First-principles data

At the r²SCAN+rVV10//rev-vdW-DF2 level, the reaction Mo((CH3)3CN)2* → Mo(CH3C(CH2)(CH3)N)((CH3)3CN)* + H* on Mo(111) (remark: this method puts whole depositions too far uphill) shows a reaction energy at infinite separation of the adsorbed species of -0.10 eV.

At the r²SCAN+rVV10 level, the 4-cation-layer unsupported (101) slab of anatase TiO2 (space group I41/amd) (2×1 cell, with 2 × (O added as a peroxide) on each face per 39 Å² cell) (remark: not checked against measurements) shows a mean d(M–O_3c) at the surface of 1.96 angstrom, an average Bader charge of 3-fold coordinated surface O of -1.16 e, a mean bond length of peroxide O bound to 2 cations (at the surface) of 2.02 Å and a mean Bader charge of peroxide O bound to 2 cations (at the surface) of -0.55 e.

According to rev-vdW-DF2 on r²SCAN+rVV10 geometries, the reaction P-O + HCl → P-Cl + H-O of one molecule with one P-O bond in Si32P4O74 supercell representing PSG with Si/P = 8 (at one 1.57 Å bond picked as typical, with the attacked P bonded to 4 O, and the leaving O to 1 P and 1 Si at an angle of 134° to the bond) (remark: not checked against measurements; the glass is a bond-switching model) has a ΔE(free molecule + empty glass → pre-reaction complex) of -0.38 eV.

At the HSE06 on r²SCAN geometries level, an O atom (bonded to 1 In, 1 Ga and 2 Zn at 2.06 to 2.14 Å) in amorphous In-Ga-Zn oxide (In:Ga:Zn = 1:1:2) (defect-free, quenched sample 3) (remark: such values missed their lab check; a learned potential made the glass) shows a ¹⁷O quadrupolar coupling constant C_Q of 1.81 MHz.

At the DFT-r2SCAN level, an In atom (bonded to 5 O and 1 H; to 6 O without the defect; 2.14 Å from the defect) at an O vacancy holding two H (charge 0; as two H on metals; the missing O was bonded to 3 In and 1 Zn; nearest metals In at 2.1 Å, In at 2.3 Å, Zn at 2.3 Å, In at 2.4 Å and Zn at 2.9 Å) in amorphous InGaZnO4 (remark: such values missed their lab check, which had only other elements; a learned potential made the glass; includes a lasting rearrangement of the glass) shows a ¹¹⁵In nuclear quadrupole coupling constant (C_Q) of 190 MHz and an electric-field-gradient (EFG) asymmetry η of 0.48.

At the rev-vdW-DF2//r²SCAN+rVV10 level, the etch step (*Si)2(*SiBr)SiBr + H(g) → Si-H-Si, with the radical bridging the two atoms whose bond has parted (H• breaking the Si-Si dimer bond) on (2×1)-reconstructed Si(100) carrying one Br on every dimer atom (1.18 nm² cell) (remark: not checked against measurements) shows an E_ads before reaction (negative = bound) of -0.08 eV.

At the HSE06 at r²SCAN's lattice level, a C–C defect pair (C(O)–C(O)) in monoclinic zirconium oxide (charge +2, at a 3-fold site of O, C1 symmetry, local vibrational mode: the only one, mainly a stretch of C-C) (remark: its lab check passed, but had no case like this; the structure may be metastable in r2SCAN) shows a ν_harm of 1960 cm^-1.

At the RPBE ΔSCF on r²SCAN+rVV10 geometries level, a C atom (bonded to H, O and 2 C) of intact adsorbed iPrOH on bare NiSi(010), in the setting Pnma, whose b is the shortest axis (coverage 0.89 per nm²) (remark: its lab check passed, but had no case like this; the thin slab distorts; the surface is metastable, as it has a lower form) shows an EB(C 1s) (EF = 0, calibrated to one experimental line) of 287.07 eV.

According to HSE06-D3(BJ)//r²SCAN+rVV10, the reaction PH2(tBu) → PH2* + tBu* (opening one of the surface's Si-O bonds; PH2(tBu) = (tert-butyl)phosphine) on dehydrated amorphous SiO2 with 1.4 free OH groups per nm² and strained, exposed Si atoms (1.45 nm² cell) (remark: not checked against measurements; one patch of a glass that a learned potential made; the slab has a lower form) has a reaction energy before product desorption, relative to the separated reactants, with the surface annealed of -0.90 eV.

At the RPBE level, the (338)[1-10] symmetric tilt boundary of C11b-MoSi2 (remark: not checked against measurements) shows a GB energy of 2.106 J/m2.

At the DFT-PBEsol level, [1-100](11-22) STGB of hcp Re (remark: not checked against measurements) shows an interfacial work of separation of 7.23 J/m2.

At the CCSD(T)//ωB97X-D3(BJ) level, the EI fragmentation InH(NH2) + e⁻ → [NH2]⁺ + InH + 2e⁻ (gas phase) (remark: not checked against measurements) shows a thermochemical threshold at 0 K of 12.73 eV.

At the a collision-limit estimate on ωB97M-V//PBE0-D3(BJ) level, the gas-phase reaction Zr(NMe2)3(Me-amd) → Zr(NMe2)3 + Me-amd (Me-amd: N,N'-dimethylacetamidinato) (remark: not checked against measurements) shows a log10(k∞,max/s⁻¹) at 200 °C of -29.9, a log10(k∞,max/s⁻¹) at 300 °C of -21.2 and a log10(k∞,max/s⁻¹) at 400 °C of -15.1.

According to DD-RSH-CAM, substitutional Al on the Si site (Al(Si)) in alpha-trisilicon tetranitride in P31c, trigonal (on the 6c site with 4 N neighbours at a mean 1.73 Å) (remark: a lower state may be missing; the carriers may be the host's own; a charge may not be stable; this method missed its lab check) has a transition level ε(+/0) measured from the VBM of 0.54 eV and a donor ionization energy (+/0) of 6.72 eV.

At the RPBE//r²SCAN+rVV10 level, the reaction O(surface) + F2(g) → 2 F(surface) + 1/2 O2(g) on reconstructed fluorinated monoclinic HfO2(-111) surface bearing F, after replacement of 3.1 O atoms per nm² with 2 F each (1.31 nm² cell) (remark: not checked against measurements; a rebuilt layer, which a real surface needn't reach) shows an average reaction energy from zero to this coverage of -4.07 eV.

According to PBE0-D3(BJ), the gas-phase reaction Se(nPr)Cl → SeCl + nPr has a Se-C bond length to the leaving ligand in the reactant of 1.946 angstrom, a total Mayer-Wiberg bond order to the leaving ligand of 0.99, a relaxed stretching force constant of the bond being broken of 236 N/m, a q_Bader(LG), reactant (LG = leaving group) of 0.00 e and a non-ZPE-corrected dissociation energy to fragments in their unrelaxed geometries of 305 kJ/mol.

At the r²SCAN+rVV10 level, pseudomorphic Nb on Ru(0001) shows an algebraically smaller principal coherency strain vs the film's own bcc (110) (tensile positive, compressive negative) of -18.1 %, a major principal misfit strain vs its own bcc (110) (positive = tensile) of 0.3 % and a coherency strain relative to fcc (111) with the same volume per atom (tensile positive) of -8.1 %.

At the harmonic transition-state theory on optB88-vdW//rev-vdW-DF2 level, the reaction Al(MeCp)(CH3)* → Al(MeCp)* + CH3* on Al/Sc-terminated Al3Sc(111) (remark: the same calculation in rev-vdW-DF2 missed its lab check on barriers) shows a log₁₀ of the forward rate constant kf (s⁻¹) at 200 °C of 5.1, a log₁₀ of the forward rate constant kf (s⁻¹) at 300 °C of 6.4, a log₁₀ of the forward rate constant kf (s⁻¹) at 400 °C of 7.4 and a base-10 logarithm of the per-site reverse rate constant in s⁻¹ at 300 °C and unit coverages of 6.0.

At the rev-vdW-DF2 level, the reaction Al(CH3)3Cl* → Al(CH3)2Cl* + CH3* on Al-terminated RuAl(100) (remark: this method missed its lab check; an adsorbate has partly split; only an estimate, as no saddle converged) shows an activation energy from the adsorbed reactant of 0.41 eV.

At the RPBE on rescaled PBEsol geometries level, a freestanding 1.73-nm-thick (100)-oriented thin film of cobalt metal (Co) in Fm-3m, cubic (10 atomic layers, 300 K, current along [011]) (remark: not checked against measurements) shows a Sharvin conductance per width GSh/W at a Fermi-level offset of -0.2 eV of 29.5 G₀/nm, a Sharvin conductance per width GSh/W at a Fermi-level offset of -0.1 eV of 30.6 G₀/nm, a Sharvin conductance per width GSh/W at a Fermi-level offset of +0.1 eV of 32.0 G₀/nm and a Sharvin conductance per width GSh/W at a Fermi-level offset of +0.2 eV of 31.6 G₀/nm.

At the DD-PBE0 level, self-trapped holes (a peroxide at charge +2) in amorphous Ga2O3 (Fermi level at the conduction band minimum, against the perfect film) (remark: a learned potential made the glass; not checked against measurements, and a related check on crystals missed) shows a standard deviation over sites at the top of the valence band of the formation energy (charge +2) of 0.44 eV.

At the DFT-r2SCAN level, InAs in F-43m (in tension along [100], other stresses relaxed) (remark: this method missed its lab check) shows an ideal tensile strength (ITS, first local maximum in true stress) of 15.5 GPa and a σ_ideal/E of 0.307.

At the ωB97M-V/SMD//B3LYP-D4 level, Ge-S bond breaking by HBr(aq) in GeS2 modeled as a GeH2(OH)-SGeH3 cluster (3 further explicit waters, etchant at 1 mol/L, its parts already together, direct path with no adduct) (remark: this method missed its lab check; the change with temperature is unreliable) shows a Gibbs free energy barrier at 80 °C (largest rise from the reactants or any preceding minimum) of 82.5 kJ/mol and a log10 of the Eyring rate constant per bond (s⁻¹) at 80 °C and 1 M preassociated etchant of 0.7.

At the DFT (LDA) level, Mg/V co-substituted wurtzite AlN with cation-site fractions of 25% Mg and 12.5% V (stress-free, one quasi-random Al30Mg12V6N48 cell, single domain) (remark: not checked against measurements; the gap is narrow, which makes responses unsure) shows a piezoelectric coefficient e33 of 1.97 C/m2, a piezoelectric coefficient e31 of -0.62 C/m2, a piezoelectric coefficient e15 of -0.25 C/m2 and an e31,f of -1.62 C/m2.